Calculations on interstitial Pt in TiTaN2 (I41/amd) (an ordered alloy) with r²SCAN (remark: not checked against measurements; it pushes an atom of N off its site) yield a solution energy (against bulk Pt) of 8.81 eV. With r²SCAN, we obtain for an O atom (neighbours Ga at 1.95 Å (which has 5 O), In at 2.09 Å (4 O), In at 2.32 Å (5 O), In at 2.39 Å (6 O); 2.66 Å from the defect) at an O vacancy holding one H (charge +1; as H on metal; the missing O was bonded to 2 In and 2 Ga; nearest metals Ga at 1.9 Å, Ga at 2.2 Å, In at 2.4 Å, In at 2.4 Å and Zn at 3.5 Å) in amorphous multicomponent oxide with In, Ga and Zn cations in a mole ratio of 2:3:1 (remark: such values missed their lab check; a learned potential made the glass) a quadrupole coupling C_Q of ¹⁷O of -1.69 MHz and a field-gradient asymmetry η of 0.68. With r²SCAN with semicore states, we obtain for a Ga atom (bonded to 4 O at 1.80 to 1.86 Å) in amorphous In-Ga oxide (In:Ga = 1:5) (defect-free, quenched sample 3) (remark: such values missed their lab check; a learned potential made the glass) a quadrupole coupling C_Q of ⁷¹Ga of 11.5 MHz. Calculations on the cleavage of adsorbed SiBr₂N(CH₃)₂ into adsorbed SiBrN(CH₃)₂ and one Br adatom on the Si-terminated (021) face of TiSi₂ in the C49 structure (lattice constants ordered a < c < b) with harmonic transition-state theory on r²SCAN+rVV10//rev-vdW-DF2 (remark: the same calculation in rev-vdW-DF2 missed its lab check on barriers) yield a log10 of the forward rate constant in s⁻¹ (200 °C) of 11.8, a log10 of the forward rate constant in s⁻¹ (300 °C) of 11.9, a log10 of the forward rate constant in s⁻¹ (400 °C) of 11.9 and a log10 of the backward rate constant in s⁻¹ (300 °C, per site at unit coverages) of 4.0. With r²SCAN-D4/SMD//B3LYP-D4, we obtain for the aqueous cleavage of the Si-O bond of SiF3-OSi(OH)3 (a cluster model of SiO2) by acid hydrolysis with H3O⁺ (4 further explicit waters, etchant at 1 mol/L, associative path) (remark: this method missed its lab check; probably too high, as the hydronium must stay beside the bond) a Gibbs energy of the reactant complex relative to the separated reactants (25 °C) of 18.5 kJ/mol, a Gibbs energy of the first transition state relative to the separated reactants (Si-O forms, 25 °C) of 33.7 kJ/mol, a Gibbs energy of the first intermediate relative to the separated reactants (adduct, 25 °C) of 24.6 kJ/mol, a Gibbs energy of the second intermediate relative to the separated reactants (adduct, 25 °C) of 29.0 kJ/mol, a Gibbs energy of the third transition state relative to the separated reactants (H transfer, 25 °C) of 40.8 kJ/mol and a Gibbs energy of the third intermediate relative to the separated reactants (adduct, 25 °C) of 43.2 kJ/mol. With LAK on r²SCAN geometries, we obtain for a Ga atom (bonded to 4 O at 1.83 to 1.87 Å) (the higher in coupling of 2 such) in amorphous Ga-Zn oxide (Ga:Zn = 5:1) (defect-free, quenched sample 8) (remark: such values missed their lab check; a learned potential made the glass) a quadrupole coupling C_Q of ⁷¹Ga of 19.5 MHz. Calculations on cation-codoped polar orthorhombic ZrO₂ containing Zn (3.12% of cation sites) and Mo (3.12% of cation sites) (no applied stress, Zr₃₀ZnMoO₆₄ quasirandom supercell (one configuration), homogeneous reversal via polar-spacer layer interchange) with HSE06 on r²SCAN+rVV10 geometries (remark: not checked against measurements; the band's highest image may be no saddle; may be too low, as this method's own top may lie elsewhere; another path to the same state is lower) yield a switching barrier of 20.1 meV per formula unit. With HSE, we obtain for substitutional bismuth neighboring a native silicon interstitial (Bi_Si–Siᵢ) in diamond cubic silicon (#227) (charge 0, spin 1/2, about Cs symmetry, nucleus: Si with 4 Si at 2.35 to 2.43 Å, 3.24 Å from the atom with the most spin, mean of 2 alike) a net spin on the atom (in its Voronoi cell) of 0.027 electrons, a net s spin on the atom (in its PAW sphere) of 0.008 electrons, a net p spin on the atom (in its PAW sphere) of 0.005 electrons and a net d spin on the atom (in its PAW sphere) of 0.001 electrons.